Calculated properties

[r²SCAN] Ba-Pt-Al compound Ba2PtAl (R3m): DOS within ~0.2 eV of EF = 1.028 states/eV per atom
[r²SCAN+SOC] Ru-Rh-Al compound Ru3RhAl4 (P4/mmm), (110) face, d_slab = 10.5 Å: DOS within ~0.2 eV of EF = 0.725 states/eV per atom